| formula | space group | case | theory | remark | result |
|---|---|---|---|---|---|
| baddeleyite (zirconium(IV) oxide) | - | Fe incorporated on the Zr sublattice (Fe_{Zr}) | DD-RSH-CAM | less sure for a partly filled d or f shell; a charge may not be stable; this method missed its lab check | (+1/0) donor level above the valence band 1.34 eV; (+1/0) donor level below the conduction band 4.95 eV; (0/-1) acceptor level above the valence band 1.54 eV; (0/-1) acceptor level below the conduction band 4.74 eV |
| bare TiN(100) | - | dicarbonyl(methylcyclopentadienyl)(nitrosyl)molybdenum adsorbed on a full inhibitor layer of bis(dimethylamino)dimethylsilane (bound by SiMe2(NMe2)2 → SiC4H12N* + C2H6N*; 1.1 per nm²), less one molecule per cell,, 1.78 nm² cell, gas at 10 Pa | transition-state theory on rev-vdW-DF2//r2SCAN+rVV10 | not checked against measurements; its electronic state is in doubt; with estimated vibrations | log10 θ_mol,eq (fractional, non-reactive) at 250 °C 0.0 |
| clean W(110) | - | tetrakis(tert-butoxo)hafnium adsorbed on a full inhibitor layer of butylphosphonic acid (bound by BuPO3H2 → PC4H10O3* + ½ H2; 5.4 per nm²), 1.48 nm² cell | transition-state theory on optB88-vdW//r2SCAN+rVV10 | not checked against measurements; with estimated vibrations | lg(k_des/s⁻¹), molecular desorption, T = 150 °C 7.7; lg(k_des/s⁻¹), molecular desorption, T = 250 °C 10.3; lg(k_des/s⁻¹), molecular desorption, T = 350 °C 11.9 |
| dimolybdenum nitride | I4₁/amd, tetragonal | Ti solute, rich limits set by the pure elements or spontaneous vacancies, ignoring other compounds | optB86b-vdW on r2SCAN geometries | the same calculation in r2SCAN missed its lab check; the host's order may not be its lowest; the perfect host can distort, which makes this less sure; may not be converged with the cell's size; this route is in doubt | equilibrium activation energy for diffusion by the Mo vacancy mechanism, relative to its most stable site (Mo-rich limit) 3.20 eV; equilibrium activation energy Q for diffusion via Mo vacancies in the N-rich limit, measured from its lowest-energy site 2.95 eV |
| ZnInGaO4 | R3m | As on In's site, ordered model, neutral, 1e20 defects/cm³, averaged over directions | HSE06 (partly with r2SCAN force constants) + T-matrix and Boltzmann transport | the same calculation in r2SCAN missed its lab check; the real, disordered material conducts heat much less well | κL at 200 K 34.6 W/(m K); κL at 400 K 15.5 W/(m K); κL at 600 K 10.1 W/(m K) |
| one Bi atom on free-standing monolayer 1H-WSe2 with one W vacancy | - | at the transition state for passing through | r2SCAN+rVV10 | - | Δz from the sheet mid-plane (positive upward) -1.74 Å; QB(Bi) 0.77 e; Hirshfeld magnetic moment of Bi 0.60 μ_B; total magnetic moment 1 μ_B; shortest Bi–Se distance d_min 2.60 Å; deformation energy of the sheet 2.24 eV |
| aluminium | Fm3̄m, cubic | self-supporting film (orientation (111), thickness 1.15 nm), 5 atomic layers, with 7.3 F atoms/nm² adsorbed in an ordered layer on the top face | PBEsol on rescaled r2SCAN geometries | not checked against measurements | energy of adsorption per fluorine atom from 1/2 F₂, negative when bound, neglecting zero-point vibrations -4.07 eV |
| Hf₀.₂₅Zr₀.₇₅O₂, tetragonal, S.G. P42/nmc | - | stress-free, one quasi-random Zr24Hf8O64 cell | PBEsol | not checked against measurements | orientationally averaged ε∞ 5.49 |
| organosilicate glass (SiCOH) with CH2 as a quarter of its bridges (modelled as Si32C16O48H32) | - | reaction Si-O + HF → Si-F + H-O of one molecule with one Si-O bond, at one 1.62 Å bond picked for a low transition state, with the attacked Si bonded to 3 O and 1 C, and the leaving O to 2 Si at an angle of 127° to the bond, in the product | r2SCAN+rVV10 | the glass is a bond-switching model; the attacked bond doesn't fully break | net Bader charge of the silicon atom under attack 3.17 e; Bader charge of the leaving oxygen -1.54 e; atoms-in-molecules (AIM) net charge of the molecule's fluorine -0.87 e; QTAIM charge of the transferred H atom 0.68 e |
| a-HfO₂-coated a-Al₂O₃ | - | Al atom (bonded to 4 O at 1.73 to 1.85 Å; 2.0 Å from the defect's centre; 1.4 Å into the amorphous Al2O3 from the interface) at an O vacancy (charge +2; 0.5 Å into the amorphous Al2O3 from the interface) in a stack | r2SCAN ΔSCF on HSE06 geometries | atoms' shifts narrowly missed their lab check; one small model of the interface; includes a wider rearrangement of the stack; the frozen core made Al's shifts 12% off in test molecules | defect-induced shift in the Al 2p binding energy of the same atom 1.00 eV |
| calcium difluoride | Fm3̄m, cubic | Ru incorporated on the Ca sublattice (Ru_{Ca}) | HSE06 | this charge state isn't settled | dNN(Ru–F) at q = +4 1.90 Å; displacement of Ru from the lattice site in charge state +4 0.02 Å; dNN(Ru–F) at q = +3 1.98 Å; displacement of Ru from the lattice site in charge state +3 0.00 Å; dNN(Ru–F) at q = +2 2.04 Å; displacement of Ru from the lattice site in charge state +2 0.01 Å |
| α-cristobalite SiO₂ (101) with silanol number αOH = 4.9 nm⁻² (single silanols) | - | O atom (in C6H20HfN3O3Zr; bonded to Zr and Hf) of the adsorbed product of the step Zr-O-H* + Hf(NMe2)4 → Zr-O-Hf(NMe2)3* + HNMe2 (earlier: ZrCl4 binds at O-H and loses Cl as HCl, then H2O replaces the grafted group's Cl with OH, releasing HCl (three times)), coverage 0.61 per nm² | PBEsol ΔSCF on r2SCAN+rVV10 geometries | its lab check passed, but had no case like this; the product may have lower forms | O 1s BE (vs. E_vac of the adsorbate-free surface, one-point calibration to experiment) 535.69 eV; EB(O 1s) − EB(substrate O 1s) -2.25 eV |
| the gas-phase reaction Ru(EtCp)Et(CO)2 + NH3 → Ru(EtCp)(NH2)(CO)2 + C2H6 | - | - | PBE0-D3(BJ) | not checked against measurements; the barrier from the reactants' complex may be much higher | enthalpy of activation, ΔH‡, at T = 298 K for a single step, with separated reactants as the zero of enthalpy 222.7 kJ/mol; entropy of activation at 298 K and 1 bar (elementary step, from separated reactants) -140 J/(mol K) |
| gaseous CH2(SiH3)2 | - | name: 1,3-disilapropane | ωB97X-D3(BJ) | - | Si-H bond distance 1.485 Å; C-Si bond distance 1.869 Å; C-H bond distance 1.095 Å |
| reaction cyclo[C(CH2CH3)CH2CH2CHCH]* → EtCpH* + H* on Ni/Si-terminated NiSi(111) | - | EtCpH: 1-ethylcyclopentadiene | optB88-vdW//rev-vdW-DF2 | the same calculation in rev-vdW-DF2 missed its lab check | forward activation barrier from the adsorbed reactant 1.37 eV |
| ZrCp(NMe2)3 adsorbed on bare Mo(110) | - | coverage 0.89 per nm², intact | vdW-DF2 | - | minimum N-Mo distance between adsorbate N and surface Mo 2.36 Å |
| decomposition of surface-bound CH₃CH₂OH to surface-bound CH₃CH₂O and hydrogen adatom on Ni(111) | - | - | harmonic transition-state theory on r2SCAN+rVV10//rev-vdW-DF2 | the same calculation in rev-vdW-DF2 missed its lab check on barriers | base-10 logarithm of the forward reaction rate constant in s⁻¹ at 200 °C 5.0; base-10 logarithm of the forward reaction rate constant in s⁻¹ at 300 °C 6.3; base-10 logarithm of the forward reaction rate constant in s⁻¹ at 400 °C 7.3; log₁₀(k_−1/s⁻¹), reverse step, per site with θ = 1 for each reacting adsorbate, T = 300 °C -1.1; log10 of the probability of reaction per surface impingement from the gas at 300 °C -3.0 |
| alpha-aluminum(III) oxide | - | N incorporated on the O sublattice (N_{O}), charge -1, no free-carrier scattering, 1e20 defects/cm³ | PBEsol (partly with r2SCAN force constants) + T-matrix and Boltzmann transport | the same calculation in r2SCAN missed its lab check on dopants that give free carriers | mean phonon-defect scattering rate τ⁻¹ at 2 THz from the mass perturbation VM alone 0.00042 ns⁻¹; mean phonon-defect scattering rate τ⁻¹ at 3 THz from the mass perturbation VM alone 0.0021 ns⁻¹; mean phonon-defect scattering rate τ⁻¹ at 4 THz from the mass perturbation VM alone 0.0067 ns⁻¹; mean phonon-defect scattering rate τ⁻¹ at 6 THz from the mass perturbation VM alone 0.037 ns⁻¹; mean phonon-defect scattering rate τ⁻¹ at 8 THz from the mass perturbation VM alone 0.083 ns⁻¹; mean phonon-defect scattering rate τ⁻¹ at 12 THz from the mass perturbation VM alone 2.4 ns⁻¹ |
| elementary step *SiH₃F → *SiH₂F + *H on the Si/Ti-terminated (131) facet of TiSi₂ (C54 structure, a < b < c) | - | - | RPBE//rev-vdW-DF2 | not checked against measurements | ΔrE for separately adsorbed species -0.52 eV |
| formation of Ta(SiH₂Br)Br₄ from TaBr₅ and SiH₂ via gas-phase insertion | - | - | ωB97X-D3(BJ) | - | length of the reacting Ta–Br bond in the first reactant 2.46 Å; Mayer bond order of the reacting Ta-Br bond in the first reactant 1.15; Hirshfeld charge of Ta in the first reactant 0.48 e |
| gaseous SiH2(thf) | - | name: dihydrido(tetrahydrofuran)silicon | ωB97M-V//ωB97X-D3(BJ) | - | Si 3p contribution to the orbital occupied by the extra electron in the fragmented anion 98 %; root-mean-square (RMS) radius of the attached electron's orbital in the fragmented anion 2.0 Å |
| monoclinic hafnium(IV) oxide | P2₁/c, monoclinic | Al incorporated on the Hf sublattice (Al_{Hf}), charge +1, spin 1, about C1 symmetry, nucleus: O with 3 Hf at 2.03 to 2.18 Å, 2.71 Å from the atom with the most spin | HSE06 | a lower, rearranged state exists | ¹⁷O HFC principal value Aii (lowest in magnitude) -0.96 MHz; ¹⁷O A-tensor eigenvalue of intermediate magnitude -1.50 MHz; ¹⁷O HFC principal value Aii (greatest in magnitude) -14.5 MHz; core-polarisation term of the isotropic ¹⁷O HFCC 3.86 MHz |
| ligand redistribution HfI₄(g) + Si₂H₆(g) → HfHI₃(g) + SiH₃SiH₂I(g) | - | - | PW6B95-D3(BJ)//ωB97X-D3(BJ) | not checked against measurements | ΔH_rxn at 298 K 114.6 kJ/mol |
| TMA on the clean TaC(100) surface | - | coverage 0.78 per nm², intact | r2SCAN+rVV10 | this method missed its lab check; counts from the monomer, though the vapour can be largely dimers | adsorption energy E_ads (negative = exothermic) -2.21 eV |